| crystal | case | functional | remark | result |
|---|---|---|---|---|
| neutral Al atom interacting with a neutral Cr atom in vacuum | spin treatment: unrestricted, state: lowest found | scalar-relativistic MP2 | less sure, as one determinant describes the pair poorly; unlike r2SCAN's | net number of unpaired electrons at 0.9 Å 1; net number of unpaired electrons at 1.4 Å 1 |
| neutral Br atom interacting with a neutral Y atom in vacuum | spin treatment: unrestricted, state: lowest found | scalar-relativistic r2SCAN | - | net number of unpaired electrons at 0.7 Å 0.00; net number of unpaired electrons at 0.8 Å 0.00; net number of unpaired electrons at 0.9 Å 0.00; net number of unpaired electrons at 1 Å 2; net number of unpaired electrons at 1.1 Å 2; net number of unpaired electrons at 1.2 Å 4 |
| an isolated pair of neutral Ru and Sn atoms | lowest electronic state found, spin-unrestricted | scalar-relativistic CCSD(T) | unlike r2SCAN's | net number of unpaired electrons at 1 Å 0.00; net number of unpaired electrons at 1.1 Å 0.00; net number of unpaired electrons at 1.2 Å 0.00; net number of unpaired electrons at 1.5 Å 2 |
| neutral Nb atom interacting with a neutral Ru atom in vacuum | spin treatment: unrestricted, state: lowest found | scalar-relativistic Hartree-Fock | unlike r2SCAN's | net number of unpaired electrons at 1.1 Å 3 |
| neutral Ca atom interacting with a neutral Se atom in vacuum | spin treatment: unrestricted, state: lowest found | scalar-relativistic LDA | unlike r2SCAN's | net number of unpaired electrons at 1.2 Å 0.00 |